Calculated properties

Within r2SCAN meta-GGA, Ca1 O8 Sb2 Sn1 [#65] is found to have a heat of formation of -1.92 eV atom⁻¹.